Calculated properties

According to r²SCAN+rVV10, a free-standing (111) film of 5 cation layers cut from polar orthorhombic (Pca21) Hf0.5Zr0.5O2 (polar axis c, Hf and Zr in alternate planes, with 1 × (O²⁻ added on the positive face and O²⁻ taken off on the negative face) per 45 Å² cell) (remark: not checked against measurements; it may have no barrier to the lower form; only metastable) has a polar displacement in the film's middle as a share of the bulk's (along the bulk's direction) of 127 %, a polar displacement of the cations relative to the anions in the film's middle (in-plane magnitude) of 0.251 Å and a polar displacement of the cations relative to the anions in the film's middle (toward the positive face) of 0.285 Å.
At the r²SCAN+rVV10 level, a slab model of the orthorhombic Pca21 HfO2 (100) surface (free-standing, 6 cation layers) (clean slab at +3% equibiaxial strain, polar axis along [001]) (remark: not checked against measurements; it may have no barrier to the lower form; only metastable) shows a polar displacement in the film's middle as a share of the bulk's (along the bulk's direction) of 61 %, a polar displacement of the cations relative to the anions in the film's middle (in-plane magnitude) of 0.173 Å and a polar displacement of the cations relative to the anions in the film's middle (out-of-plane magnitude) of 0.000 Å.